Simulation summary

crystal	space group	method	remark	result
Na2Al2Si3O10	P-1	an optimally tuned hybrid	-	theoretical band gap 8.80 eV
PtIrKSb2	I-4m2	r2SCAN+rVV10	-	net magnetic moment 0.00 μB/atom
CeP2O7	Pa-3	HSE06 hybrid DFT	-	theoretical band gap 3.43 eV
4 nm Ga24In12N36 film with Li–O defect complexes	-	HSE06 with charge correction, with the valence edge from PBE+U shifted to HSE06	-	level above the valence edge 0.6968 eV
Re2DySiC	Cmcm	r2SCAN meta-GGA	4f levels left out	theoretical band gap 0.00 eV
BiNaO3	C2/m	HSE06 hybrid DFT	-	theoretical least direct gap 2.66 eV
Zr3Tl2P2	P-3m1	r2SCAN+rVV10	-	largest atomic moment 0.15 μB; magnetisation 0.07 T; size of the spin polarisation at Fermi level 13 %; lead of parallel spins over the best other order 4 meV per magnetic atom
ZnBeS2	Pna21	r2SCAN meta-GGA	-	shear modulus 49 GPa; Young's modulus 125 GPa
Sr2SiSe4	Pnma	r2SCAN+rVV10	-	volume 31.3 Å³/atom
Na4BaO3	P-31m	r2SCAN meta-GGA	-	volume 15.9 Å³/atom
SnRh3Si2	Cmcm	r2SCAN meta-GGA	-	density 8.51 g/cm³; energy above competing phases 86 meV/atom; cohesive energy 5.48 eV/atom; states at Fermi level 0.37 per eV per atom
Ta2RbAsS2	P63/mmc	r2SCAN+rVV10	-	volume 19.5 Å³/atom